When the Li–S complex (LiAl–SN) in 2H-aluminum nitride (charge +2, spin 3/2, about C3v symmetry, nucleus: Al with 3 N at 1.85 to 1.86 Å and 1 S at 2.27 Å, 3.21 Å from the atom with the most spin, mean of 3 alike) is calculated with HSE (remark: the ground state is unsure), the ²⁷Al C$_{Q}$ is 13.3 MHz, the asymmetry parameter of the electric-field-gradient (EFG) tensor is 0.22, the spin density integrated over the atom's Voronoi cell is 0.010 electrons, the l = 1 component of the spin population in the atom's PAW sphere is 0.003 electrons and the integrated d spin density inside the atomic PAW sphere is 0.001 electrons. When the elementary step HCOOH* ⟶ CHOH* + O* on a Ru(0001) surface precovered with 2,4-dimethylpentadienyl (C7H11) at 1.3 nm⁻² (1.59 nm² cell, dmpd: 2,4-dimethylpentadienyl) is calculated with rev-vdW-DF2 (remark: this method missed its lab check on clean surfaces' barriers; the clean surface's cell may differ in width), the E$_{TS}$(covered) − E$_{TS}$(clean), both relative to the gas phase is 0.10 eV.